crystal  symmetry  system  theory  optical gap (first bright exciton, based on the HSE06 fundamental gap) [eV]
Cs2AgF5  C2/m  gap: HSE06  the Bethe-Salpeter equation (on r2SCAN's bands, from HSE06's gap)  1.64
trilithium nitride  P6/mmm, No. 191  gap: HSE06  the Bethe-Salpeter equation (on r2SCAN's bands, from HSE06's gap)  2.05